Calculated properties

Q: What does r2SCAN molecular dynamics give for the recoil ejection of W from the surface of uncovered W(100) substrate (primary knock-on atom: outermost W with 9 W–W bonds to the surface, 8.911 eV along the outward normal, 0.80 nm² simulation cell, 0 K, one trajectory)?
A: The maximum attractive force on the departing W atom is 3.48 eV/Å, the upward displacement of the W atom at maximum force is 0.87 Å, the zenith angle of the direction of travel as the ejected W clears the surface is 0 °, the kinetic energy of W parallel to the surface at the moment of escape is 0.00 eV, the kinetic energy of the substrate when W clears the surface is 0.35 eV and the largest slab-atom displacement at the moment the ejected W comes clear is 0.14 Å.